{"formula": "Cd5OS4", "sg": "I-4m2", "xc": "r2SCAN + SOC", "remark": "The undoped crystal's own electrons and holes change the coefficient by 10 μV/K or more up to 10¹⁸ per cm³ at 900 K, and the second set's often at heavier doping and lower temperature too. Those values hang on the gap, and on giving electrons and holes the same relaxation time. r2SCAN usually makes a gap too narrow. HSE06 gives these bands a gap of 1.73 eV", "thermopower S (undoped, T = 600 K) [μV/K]": -786}